When cesium thallium ruthenium chloride (CsTlRuCl$_6$) (P312) is calculated with r²SCAN+SOC, the spin-orbit-induced spin splitting in the valence band is 93 meV, the spin-orbit-induced spin splitting in the conduction band is 27 meV and the k-linear conduction-band spin-splitting coefficient is 0.16 eV Å.
When K$_2$CuAsCl$_6$ (C2) is calculated with r²SCAN+SOC, the spin-orbit-induced spin splitting in the valence band is 5 meV, the valence-band linear Rashba/Dresselhaus spin-splitting coefficient is 0.12 eV Å and the spin-orbit-induced spin splitting in the conduction band is 0.00 meV.
When IOCl (P2$_1$/c) is calculated with r²SCAN+SOC, the spin-orbit-induced spin splitting in the valence band is 0.00 meV, the valence-band linear Rashba/Dresselhaus spin-splitting coefficient is 0.00 eV Å, the spin-orbit-induced spin splitting in the conduction band is 0.00 meV and the k-linear conduction-band spin-splitting coefficient is 0.00 eV Å.
When alpha-BaTi(PO$_4$)$_2$ is calculated with r²SCAN+SOC, the spin-orbit-induced spin splitting in the valence band is 0.00 meV, the valence-band linear Rashba/Dresselhaus spin-splitting coefficient is 0.00 eV Å, the spin-orbit-induced spin splitting in the conduction band is 0.00 meV and the k-linear conduction-band spin-splitting coefficient is 0.00 eV Å.
When cesium indium phosphide (Cs$_2$InP) (Amm2) is calculated with r²SCAN+SOC, the spin-orbit-induced spin splitting in the valence band is 38 meV, the spin-orbit-induced spin splitting in the conduction band is 15 meV and the k-linear conduction-band spin-splitting coefficient is 0.18 eV Å.
We ran r²SCAN+SOC on orthorhombic SnS (Pnma) and found that its spin-orbit-induced spin splitting in the valence band is 0.00 meV, its valence-band linear Rashba/Dresselhaus spin-splitting coefficient is 0.00 eV Å, its spin-orbit-induced spin splitting in the conduction band is 0.00 meV and its k-linear conduction-band spin-splitting coefficient is 0.00 eV Å.
We ran r²SCAN+SOC on lead zirconium titanium oxide (Pb$_4$Zr$_3$TiO$_{12}$) (Pm) and found that its spin-orbit-induced spin splitting in the valence band is 13 meV, its valence-band linear Rashba/Dresselhaus spin-splitting coefficient is 0.28 eV Å, its spin-orbit-induced spin splitting in the conduction band is 16 meV and its k-linear conduction-band spin-splitting coefficient is 0.35 eV Å.
We ran r²SCAN+SOC on CaSO$_4$·2H$_2$O (C2/c) and found that its spin-orbit-induced spin splitting in the valence band is 0.00 meV, its valence-band linear Rashba/Dresselhaus spin-splitting coefficient is 0.00 eV Å, its spin-orbit-induced spin splitting in the conduction band is 0.00 meV and its k-linear conduction-band spin-splitting coefficient is 0.00 eV Å.
When AlAsO$_4$ (I$\bar{4}$) is calculated with r²SCAN+SOC, the spin-orbit-induced spin splitting in the valence band is 0.00 meV and the spin-orbit-induced spin splitting in the conduction band is 0.00 meV.
When silver cadmium rhodium chloride (AgCdRhCl$_6$) (P$\bar{3}$1c) is calculated with r²SCAN+SOC, the spin-orbit-induced spin splitting in the valence band is 0.00 meV, the valence-band linear Rashba/Dresselhaus spin-splitting coefficient is 0.00 eV Å, the spin-orbit-induced spin splitting in the conduction band is 0.00 meV and the k-linear conduction-band spin-splitting coefficient is 0.00 eV Å.
When BaCa2CdBr8 (P2/m) is calculated with r²SCAN+SOC, the spin-orbit-induced spin splitting in the valence band is 0.00 meV, the valence-band linear Rashba/Dresselhaus spin-splitting coefficient is 0.00 eV Å, the spin-orbit-induced spin splitting in the conduction band is 0.00 meV and the k-linear conduction-band spin-splitting coefficient is 0.00 eV Å.
When In2Se3 (I41/amd) is calculated with r²SCAN+SOC, the spin-orbit-induced spin splitting in the valence band is 0.00 meV, the valence-band linear Rashba/Dresselhaus spin-splitting coefficient is 0.00 eV Å, the spin-orbit-induced spin splitting in the conduction band is 0.00 meV and the k-linear conduction-band spin-splitting coefficient is 0.00 eV Å.